We ran PBEsol on rescaled r2SCAN geometries on a freestanding 1.04 nm (100) film of cubic ruthenium aluminide (RuAl) (#221) (7 atomic layers, Al-terminated on both sides, ordered Cl adlayer of 5.6 atoms/nm² on the top surface, T = 300 K, transport along [010]) (remark: not checked against measurements) and found that its width-normalised ballistic conductance for a chemical potential shift of -0.2 eV is 12.5 G₀/nm, its width-normalised ballistic conductance for a chemical potential shift of -0.1 eV is 11.9 G₀/nm, its width-normalised ballistic conductance for a chemical potential shift of +0.1 eV is 8.34 G₀/nm and its width-normalised ballistic conductance for a chemical potential shift of +0.2 eV is 7.54 G₀/nm.
When a random wurtzite Ga0.25In0.75N alloy is calculated with r2SCAN, the mean Bader charge of In is 1.56 e, the mean Bader charge of Ga is 1.65 e and the mean Bader charge of N is -1.58 e.